{"compound": "antimonselite (Sb₂Se₃)", "system": "+1% axial strain in the [001] direction", "method": "r2SCAN+D3(BJ)", "strain energy E_s [meV per atom]": 0.272, "uniaxial stress σ (positive in tension) [GPa]": 0.315}
{"compound": "Li₆S₂Se", "space_group": "I4/mmm", "system": "-0.75% (001) biaxial strain", "method": "PBEsol", "remark": "without LO-TO splitting", "highest optical phonon frequency at Γ [1/cm]": 482}
{"compound": "SnTe2", "space_group": "P63/mmc", "system": "on the lattice of TiTe2", "method": "LDA", "theoretical band gap [eV]": 0.0}
{"compound": "VB3", "space_group": "R-3m", "method": "PBEsol", "bulk modulus B_0 [GPa]": 248}
{"compound": "Ba₂InAuAs₂", "space_group": "P-6m2", "method": "SevenNet-0 (machine-learned potential)", "bulk modulus B_0 [GPa]": 33}
{"compound": "Li₂CdGeS₂Se₂", "space_group": "C2", "method": "LDA", "conduction-band effective mass [m_e]": 0.20}
{"compound": "ordered Cs₀.₄Li₀.₆I", "space_group": "C2/m", "method": "HSE06", "theoretical minimum direct band gap [eV]": 5.104}
{"compound": "InAl₄P₄N", "space_group": "R3m", "method": "PET-MAD-S 1.6+D3(BJ) (machine-learned potential)", "remark": "without LO-TO splitting", "highest optical phonon frequency at Γ [1/cm]": 720}